DFT results

compound & symmetry & case & method & remark & result \\
\hline
Nb$_8$As$_3$P$_5$ & Pmm2, no. 25 & substitutional Ta impurity at the Nb site (Ta$_\text{Nb}$) (site 8 of 8), 12.5% Ta-doped & PBEsol+DMFT & - & largest lasting moment of a d shell in the paramagnet 0.071 μB; largest instantaneous moment of a d shell 1.724 μB \\
Pb$_3$CdSeTe$_3$ & Cm, no. 8 & (010) face, 6.6 Å thick layer & HISS & doubtful: it includes the strain energy of another functional's geometry & surface energy 0.4 J/m² \\
mercury zinc sulfide HgZn$_2$S$_3$ & R3, no. 146 & substitutional As impurity at the S site (As$_\text{S}$) (site 2 of 4), 1 of 24 replaced & GGA-PBEsol & - & substitution energy 2.1 eV \\
Ti$_3$MoCo$_2$SiGe$_2$ & Pm, no. 6 & - & SevenNet-0 (machine-learned potential) & - & elastic Debye temperature 332.4 K \\
Hf2Pt2Se5Te3 & Pm & As substituting for Se (site 3 of 5), 1 in 10 & HSE06+D3(BJ) & - & density of states within about 0.4 eV of the Fermi level 0.154 states/eV per atom \\
molybdenum telluride MoTe$_2$ & - & isolated sheet & r²SCAN & - & electron affinity 3.9 eV \\
Pt7Cu5 & Pmm2 & Co substituting for Pt (site 5 of 5), 4.76% Co & r2SCAN+rVV10 & - & density of states within about 0.4 eV of the Fermi level 0.666 states/eV per atom; spin polarisation near the Fermi level -5.89 %; largest spin moment on one atom 2.267 μB \\
Pt$_2$CuAl$_3$ intermetallic & P-4m2, no. 115 & - & r2SCAN+rVV10 & - & density of states within about 0.4 eV of the Fermi level 0.369 states/eV per atom \\
platinum palladium selenide PtPdSe$_4$ & C2/m, no. 12 & isolated sheet, 1-layer slab & optB86b-vdW & - & ionization potential 5.7 eV \\
HfZrSi$_2$O$_8$ & I-4, no. 82 & - & GGA-PBEsol & - & static permittivity 15 \\
BaAgSb & - & (100) film, about 7 Å thick (on the ordered crystal's own axes), with Cu for the outermost Ag & HISS & - & largest spin moment on one atom 0.032 μB \\
NbNi$_2$Al$_3$ intermetallic & P4/mmm, no. 123 & neutral Nb vacancy defect (v$_\text{Nb}$), relative to the pure elements, supercell of 24 atoms & SCAN & doubtful: it includes the strain energy of another functional's geometry & defect formation energy 2.1 eV \\
CaPt$_2$B$_2$C & I4/mmm, no. 139 & neutral native Pt interstitial (Pt$_\text{i}$), relative to the pure elements, supercell of 30 atoms & GGA-PBEsol & - & defect formation energy 2.9 eV \\
lanthanum platinum silicide LaPtSi$_2$ & Cmcm, no. 63 & - & GGA-PBEsol & - & bulk modulus 128 GPa \\
LaRhPdIn$_2$ intermetallic & P4/nmm, no. 129 & (100) face, 6.8 Å thick layer & HSE & - & density of states within about 0.2 eV of the Fermi level 0.502 states/eV per atom \\
double perovskite Sr$_2$AlNbO$_6$ & - & substitutional In impurity at the Sr site (In$_\text{Sr}$), 1 of 8 replaced & DD-r2SCANH & - & calculated gap between filled and empty levels 2.062 eV; net spin moment of the cell 1 μB; largest spin moment on one atom 0.509 μB \\